The H interstitial (H_i) in cubic Rh (space group Fm-3m) was studied in PBEsol + defect scattering theory, where its Δρ_0/c in the dilute limit equals 0.156 μΩ cm per at.%.

A Mo atom (in Cl2HMoO2; bonded to 2 O, H and 2 Cl) of reacted MoO2Cl2 (turned into Cl2HMoO2 (with H from the slab, on Si)) on H-capped Si(110) with H bonded 1:1 to the top-layer Si atoms (areal coverage of 0.80 per square nanometer) was studied in HSE06 ΔSCF on r2SCAN+rVV10 geometries (remark: not checked against measurements; other products may be lower; less sure, as electrons probably drifted into a level that the hole pulls down; less sure for a transition metal in a compound), where its ΔBE(Mo 3d5/2) vs. Mo bonded to 2 O and 2 Cl in MoO2Cl2(g) equals -3.93 eV.

the loss of one H atom from adsorbed CNH to the Si/Ti-terminated Ti5Si3(0001) surface, leaving CN* and H* was studied in RPBE//rev-vdW-DF2 (remark: its magnetic state may differ from rev-vdW-DF2's; the program warned about an electronic state), where its E_TS − E_IS, with the adsorbed reactant as initial state equals 0.92 eV.

A Zn atom (neighbours O at 1.92, 1.98 and 1.99 Å; nearest metal Ga at 2.73 Å; 1.93 Å from the defect) at an O vacancy (charge +1; the missing O was bonded to 1 Ga and 3 Zn; nearest metals Zn at 1.9 Å, Zn at 1.9 Å, Ga at 2.0 Å, Zn at 2.1 Å and Zn at 3.7 Å) in amorphous gallium-zinc oxide (1:1 Ga:Zn) was studied in HSE06 on r2SCAN geometries (remark: not checked against measurements; a learned potential made the glass; the isotropic part lacks core polarization; this form is never the stable one in HSE06), where its isotropic part of the ⁶⁷Zn hyperfine interaction equals 140 MHz, its ⁶⁷Zn hyperfine tensor eigenvalue closest to zero equals 133 MHz, its intermediate-magnitude principal value of the ⁶⁷Zn hyperfine tensor equals 135 MHz and its ⁶⁷Zn hyperfine coupling A_zz (largest-magnitude principal value) equals 152 MHz.

Within optB88-vdW//rev-vdW-DF2, SiH2I2 adsorbed on Si-terminated MnP-type RhSi(011) (axes b < a < c) precovered with 1.9 acac per nm² (1.58 nm² cell, acac: acetylacetonate) (remark: the same calculation in rev-vdW-DF2 missed its lab check on clean surfaces; an adsorbed state may be short-lived; it may split as it lands) is found to have a chemisorption or physisorption energy (negative if bound) of -0.96 eV.

gaseous HfCl2(OH)2 (name: dichlorodihydroxohafnium) was studied in binary-encounter-Bethe (BEB) theory on Hartree-Fock orbitals with an ωB97M-V threshold (remark: not checked against measurements; Hartree-Fock's electronic state may differ from DFT's), where its total electron-impact ionization cross section at 100 eV equals 12.8 Å², its total electron-impact ionization cross section at 200 eV equals 10.4 Å², its total electron-impact ionization cross section at 500 eV equals 6.23 Å² and its total electron-impact ionization cross section at 1000 eV equals 3.81 Å².

wurtzite AlN co-doped with Zn (25% of cation sites) and Sn (25% of cation sites) (zero stress, one Al24Zn12Sn12N48 special quasirandom structure (SQS)) was studied in HSE06, where its ε_⊥(0) relative to c at fixed strain equals 9.81 and its static dielectric constant parallel to c at constant strain, ε_∥^S equals 11.24.

Within PBE0-D3(BJ)/SMD//B3LYP-D4, B–O bond cleavage in B(OH)2-OB(OH)2 (a cluster model of B2O3) by HF in aqueous solution (associative pathway, 3 additional explicit waters, etchant concentration 1 mol/L) (remark: this method missed its lab check) is found to have an activation free energy at 25 °C (largest rise from the reactants or any earlier minimum) of 50.3 kJ mol⁻¹ and a base-10 logarithm of the per-bond Eyring rate in s⁻¹ at 25 °C and an etchant concentration of 1 mol L⁻¹ of 4.0.

F at a vacancy trap on the Ir sublattice of tetragonal IrO2 (space group P42/mnm) (F next to 2 Ir and 1 O, host O displaced off the lattice sites, including the vacancy's formation, F taken from HF with release of H2, removed Ir referred to the pure element) was studied in PBEsol on rescaled r2SCAN geometries (remark: not checked against measurements), where its solution energy without ZPE correction equals 6.54 eV and its solution energy E_sol with r²SCAN ZPE equals 6.49 eV.

Within r2SCAN+rVV10, the reaction [S]* + Ru(EtCp)2 → EtCp* + [S]Ru(EtCp)* (Ru(EtCp)2 = bis(ethylcyclopentadienyl)ruthenium) at a full inhibitor layer of butanethiol (bound by BuSH → C4H9* + S* + ½ H2; 2.7 per nm²) on clean W(110) (in-plane cell area 1.48 nm²) (remark: not checked against measurements; an unconfirmed saddle) is found to have a transition-state energy relative to the separated reactants of 2.38 eV and a reaction barrier from the adsorbed state of 3.31 eV.

An O atom (bonded to 1 In and 3 Zn; to 3 Zn without the defect; 2.53 Å from the defect) at interstitial H (charge -1; as H on metal; nearest metals Zn at 1.6 Å, Zn at 1.9 Å, Zn at 2.6 Å, Zn at 2.8 Å and Zn at 2.9 Å) in amorphous In-Ga-Zn oxide (In:Ga:Zn = 1:1:4) was studied in r2SCAN (remark: not checked against measurements; a learned potential made the glass; usually not the lowest form at this charge; includes a lasting rearrangement of the glass; without the cell's charged background, about 0.2 eV higher per unit of positive charge; with the core hole its sign may differ), where its initial-state ΔBE(O 1s) vs. the O mean in the defect-free film equals -0.02 eV and its O 1s BE shift (initial state only, same atom, defective minus pristine) equals 0.27 eV.

Within optB88-vdW//rev-vdW-DF2, CH3OH* → CH2OH* + H* on Ru(10-15) (remark: the same calculation in rev-vdW-DF2 missed its lab check) is found to have an E_TS − E_IS, with the adsorbed reactant as initial state of 0.52 eV and an E_TS − E(gas-phase reactant) of -0.52 eV.

Within r2SCAN, the polar Pca2₁ phase of Hf0.5Zr0.5O2 with 6.25 cat.% Ca and compensating vacancies on 3.12% of O sites (one Hf15Zr15Ca2O62 quasi-random supercell as a single-domain (001) film, equibiaxial strain of -2%, Voigt axes set with 1 on the long axis and 3 on the polarization vector counted from the fluorite structure) (remark: not checked against measurements) is found to have an elastic stiffness coefficient c44 (Voigt notation) of 86 GPa, an elastic stiffness coefficient c55 (Voigt notation) of 81 GPa and an elastic stiffness coefficient c66 (Voigt notation) of 119 GPa.

An O atom (bonded to 2 In and 1 Ga; 2.92 Å from the defect) at interstitial H (charge +1; as a hydroxyl; nearest metals Ga at 2.3 Å, In at 2.5 Å, Ga at 2.7 Å, Ga at 2.8 Å and In at 3.1 Å) in amorphous In-Ga oxide (In:Ga = 1:2) was studied in LAK on r2SCAN geometries (remark: such values missed their lab check; a learned potential made the glass), where its ¹⁷O NMR quadrupolar coupling parameter C_Q equals 4.84 MHz.

Within HSE06 + Boltzmann transport with a constant mean free path, Mo2BC (space group Cmcm) (r2SCAN structure, axes c < a < b) (remark: not checked against measurements; the lattice has imaginary phonons at 295 K in one or more functionals) is found to have a Δρ_⊥/ρ_0 (orbital, averaged over three axes, Bλ = 100 T·nm) of 1.9 %, a Δρ_⊥/ρ_0 (orbital, averaged over three axes, Bλ = 1000 T·nm) of 44 %, a longitudinal orbital MR ratio [ρ(B) − ρ(0)]/ρ(0) at Bℓ = 100 T nm, three-axis mean of 0.87 % and a longitudinal orbital MR ratio [ρ(B) − ρ(0)]/ρ(0) at Bℓ = 1000 T nm, three-axis mean of 12 %.

Within r2SCAN, the Σ85 (760)[001] symmetric tilt grain boundary in fcc Al (remark: may depend on the cell's size) is found to have a maximum interstitial hole radius (hole center to nearest nucleus) of 2.25 Å.

An O atom (bonded to 1 In and 3 Zn; 2.79 Å from the defect) at an O vacancy (charge +2; the missing O was bonded to 3 In; nearest metals In at 2.2 Å, In at 2.3 Å, In at 2.4 Å, Zn at 2.8 Å and Ga at 3.4 Å) in InGaZnO4 quenched into the amorphous state at 3 K ps⁻¹ was studied in r2SCAN (remark: such values missed their lab check; a learned potential made the glass; includes a lasting rearrangement of the glass; the sign means little, as η is near 1), where its ¹⁷O NMR quadrupolar coupling parameter C_Q equals 2.78 MHz and its quadrupolar asymmetry equals 0.90.

CH3CCH3* → CH3CCH2* + H* on C49 TiSi2(021) (Si-terminated, a < c < b setting) was studied in harmonic transition-state theory on r2SCAN+rVV10//rev-vdW-DF2 (remark: the same calculation in rev-vdW-DF2 missed its lab check on barriers), where its log10 of the forward rate constant in s⁻¹ at 200 °C equals 9.1, its log10 of the forward rate constant in s⁻¹ at 300 °C equals 9.8, its log10 of the forward rate constant in s⁻¹ at 400 °C equals 10.3 and its lg(k_rev/s⁻¹) at 300 °C, site-normalised, unit coverages equals 5.6.

gaseous ZrF4(NMe3) (name: tetrafluoro(trimethylamine)zirconium) was studied in r2SCAN-D4//ωB97X-D3(BJ) (remark: not checked against measurements; the ion is at best metastable; a dipole-bound anion wouldn't show in this basis), where its electron affinity (adiabatic) equals -0.13 eV.

Within r2SCAN-D4//ωB97X-D3(BJ), the gas-phase ion-pair formation e⁻ + GeCl → Ge⁺ + Cl⁻ + e⁻ (remark: not checked against measurements) is found to have a thermochemical threshold at 0 K of 8.55 eV.

A Si atom (in SiH; bonded to H, and to 2 Ru of the surface) of reacted SiH3Cl (split into SiH (on Ru), 2 × H (on Ru) and Cl (on Al and Ru)) on bare RuAl(110) surface (areal coverage of 1.00 per square nanometer) was studied in RPBE ΔSCF on r2SCAN+rVV10 geometries (remark: not checked against measurements; other products may be lower), where its Si 2p3/2 binding energy plus the adsorbate-free surface's work function, minus the 2p3/2 binding energy of Si bonded to 3 H and Cl in gaseous SiH3Cl equals -4.15 eV.

Within HSE06, the +2 charge state of a peroxide created by self-trapping of holes in a-In-Zn-O (In-to-Zn ratio of 1 to 3) (on atoms within a few angstroms of one oxygen site at the valence band top, originally bonded to zinc at 1.93 and 2.03 Å and indium at 2.09 Å) (remark: a learned potential made the glass; not checked against measurements, and a related check on crystals missed; a single hole may be bound too weakly; one site in one model) is found to have a correlation energy U including structural relaxation of -0.52 eV.

Within LDA on r2SCAN+rVV10 geometries, a free-standing (100) film of 6 cation layers cut from polar orthorhombic (Pca21) ZrO2 (polar axis c, 1×2 cell, bare, doped with 1 Al for Zr and 1 interstitial H per 51 Å² cell, dopants in the outermost cation layer) (remark: the same calculation in r2SCAN+rVV10 missed its lab check; the doped film is only metastable; the doped film is only metastable with the dopants in the middle) is found to have an E_seg (referenced to the film center, negative if favorable) of -1.582 eV per Al.

Within optB88-vdW//rev-vdW-DF2, the MoO(acac) adsorbate on Mo(321) (acac: acetylacetonate) (remark: the same calculation in rev-vdW-DF2 missed its lab check) is found to have a formation energy relative to Mo(s), CH4(g), H2O(g) and H2(g) of 0.06 eV.

O2 coadsorbed with EtCp on Ir(111) (EtCp preadsorbed at 1.2 nm⁻²) (slab cell with a surface area of 1.61 nm²) was studied in rev-vdW-DF2 (remark: this method missed its lab check on clean surfaces; the clean surface's cell may differ in width), where its adsorption energy penalty vs. the clean surface (positive = weaker binding) equals -0.15 eV.

wurtzite GaN with 50% Sc on the cation sublattice (zero stress, one Ga24Sc24N48 special quasirandom structure (SQS)) was studied in r2SCAN (remark: not checked against measurements), where its electromechanical coupling coefficient k_t² equals 23.1 %.

Within rev-vdW-DF2, orthorhombic Ti7Br16 (space group Pnnm) (remark: has imaginary modes; open d shells are described poorly without a U; only collinear orders in a small cell were searched) is found to have a total magnetic moment per formula unit of 0.00 μB and a maximum local magnetic moment of 1.39 μB.

A free-standing (100) slab, 2.98 nm thick, of cubic Ta (space group Im-3m) (number of atomic layers: 18, T: 300 K, transport axis: [001]) was studied in PBEsol + non-self-consistent spin-orbit coupling on rescaled r2SCAN geometries (remark: not checked against measurements), where its ballistic conductance per unit width at E − E_F = -0.2 eV equals 63.0 G₀/nm, its ballistic conductance per unit width at E − E_F = -0.1 eV equals 58.7 G₀/nm, its ballistic conductance per unit width at E − E_F = +0.1 eV equals 48.4 G₀/nm and its ballistic conductance per unit width at E − E_F = +0.2 eV equals 45.4 G₀/nm.

substitutional Ni at the Ta site 4.2 Å below the Si-terminated TaSi2(10-12) surface was studied in RPBE on rescaled rev-vdW-DF2 geometries (remark: the same calculation in rev-vdW-DF2 missed its lab check on pure metals), where its substitutional formation energy referenced to ferromagnetic solid Ni and to solid Ta equals 2.27 eV.

Within B3LYP-D4/C-PCM, the second transition state in the aqueous cleavage of the Si-O bond of Si(CH2SiH3)(OH)2-OSiH3 (a cluster model of a low-k film or a silane's monolayer) by H3PO4 (3 further explicit waters, etchant at 1 mol/L, associative path; at this point: H transfer) is found to have a Si–O distance to the leaving group of 1.737 Å and an imaginary frequency magnitude of 459 cm⁻¹.

The P-N pair (P_Ge–N_Ge) in diamond-cubic Ge (at the experimental lattice parameters, charge state 0) was studied in r2SCAN (remark: such values missed their lab check; one k-point can split like atoms by about 0.3 eV), where its mean initial-state Ge 2p binding energy shift of 3 atoms at 2.6 Å from the defect centre, relative to the pristine crystal equals 0.44 eV, its mean initial-state Ge 2p binding energy shift of 3 atoms at 3.3 Å from the defect centre, relative to the pristine crystal equals 0.13 eV, its mean initial-state Ge 2p binding energy shift of 5 atoms at 3.9 Å from the defect centre, relative to the pristine crystal equals 0.11 eV and its mean initial-state Ge 2p binding energy shift of 3 atoms at 4.8 Å from the defect centre, relative to the pristine crystal equals -0.14 eV.

Within r2SCAN+rVV10, the reaction GeH4(g) → GeH3* + H* (dissociative adsorption) at the two atoms of one dimer (bare Ge and bare Ge) on clean Si0.5Ge0.5(001)-(2×1) strained to Si (−2.0%) (in-plane supercell area 2.36 nm²) (remark: one random arrangement of the alloy) is found to have a d(Ge–Ge) at the TS (bond formed) of 2.88 Å, a TS distance between the H and Ge atoms that become bonded of 1.64 Å, a R(Ge-H) in the transition-state geometry, bond broken of 1.90 Å and a lower limit of the transition-state imaginary frequency of 351 cm⁻¹.